* Ga4AlN2As3 [#160]: MS-B86bl calculated VBM–CBM gap 0.00 eV
* Nb4RuCo4Ni [#123]: GGA-PBEsol D_calc 9.421 g/cm^3, mean nearest-neighbor separation 2.584 Å, a 3.067 Å, cell length c 14.38 Å, mean distance between the niobium site and the 14 closest atoms 2.803 Å